Computed values

## MnScTiO5 [Pnma]
r²SCAN+U results
largest site-resolved magnetic moment: 3.30 μ_B
net magnetization: 0.00 T
E(lowest non-FM order) − E(FM): -22 meV per magnetic atom

## SnPb2CaTe4 [P4/mmm]
r²SCAN+rVV10 results
magnetization M: 0.00 μB/atom

## Cs2Se [Fm-3m]
HSE results
computed min. direct gap: 3.17 eV

## Ta2Hf3Mg2N8H2 [R-3m]
r²SCAN+rVV10 results
r2SCAN full-QHA average linear CTE at 300 K: 8.3 ppm/K
fraction of the positive contribution to thermal expansion canceled by modes with negative Grüneisen parameters at 300 K (r2SCAN): 1 %
min. directional CLTE (r2SCAN, 300 K): 5.6 ppm/K
largest principal value of the r²SCAN thermal expansion tensor at 300 K: 11.4 ppm/K

## Cs4AgI3 [Im-3m]
derived from r²SCAN and from the RPA on the volume (on r²SCAN's orbitals) results
decrease in size with the random phase approximation: 4.1 %

## Be3Pd2Fe [P4/mmm], double counting: fixed, bands: pbesol, kelvin: 600
PBEsol+DMFT at 600 K with a fixed double counting results
relative DMFT spectral weight of the magnetic ions at the poorer gap edge (taken as 0 for no gap or a gap set by a wide band): 0.00 %

## AuCoCuSe3 [P3m1]
PET-MAD, harmonic, on a structure that the potential relaxed and DFT didn't results
lowest Γ-point optical phonon frequency from a machine-learned potential (negative if imaginary): 44 cm-1
MLIP highest zone-center phonon frequency without the non-analytical correction: 294 cm-1
phonon ω_min over cell-doubling q (ML potential, < 0 if imaginary): 20 cm-1
largest imaginary phonon frequency from a machine-learning potential (given as negative, 0 if none): 0 cm-1
maximum phonon frequency (machine-learning potential): 294 cm-1
average vibrational frequency calculated with a machine-learned force field: 169 cm-1

## PtNiV2Si2 [Pmn21]
r²SCAN results
largest site-resolved magnetic moment: 1.73 μ_B
net magnetization: 0.00 T
magnitude of the spin polarization at the Fermi level: 11 %
E(lowest non-FM order) − E(FM): -115 meV per magnetic atom

## Al2CoGe [C2/m], spin-unpolarized
r²SCAN results
formation energy from the elements: -0.17 eV/atom

## Co2CuO4 [I41/amd]
HSE results
atomic volume: 9.2 Å³ per atom

## Cr3Ti3Ge2Si [P-62m], (11-20) face
r²SCAN results
surface energy γ: 2.16 J/m2

## SiSeF8 [P-1]
r²SCAN+rVV10 results
atomic volume: 14.8 Å³ per atom

## Pd3Mn2S6 [Pmma]
r²SCAN results
atomic volume: 21.3 Å³ per atom

## La2NiGa3 [P6/mmm]
r²SCAN results
atomic volume: 22.9 Å³ per atom

## MoMn2O6 [Pnma]
r²SCAN+U results
formation energy from the elements: -1.98 eV/atom

## Al2Be3C3 [P63/mmc]
HSE results
computed min. direct gap: 2.66 eV